Simulation summary

## hydroxylated α-cristobalite SiO2(101) (single silanols, 4.9 OH/nm²), band of the scissor of NH2 bonded to N and Ru (one mode per cell) at the reacting site after the step O-Ru(EtCp)* + N2H4 → O-Ru(NHNH2)* + EtCpH (earlier: Ru(EtCp)(dmpd) binds at O-H and loses dmpd as Hdmpd; dmpd = 2,4-dimethylpentadienyl), slab model with a cell area of 1.6 nm²
r2SCAN+rVV10 results
remark: not checked against measurements; the product may have lower forms
infrared intensity (per cell, field normal to the surface): 2.1 km/mol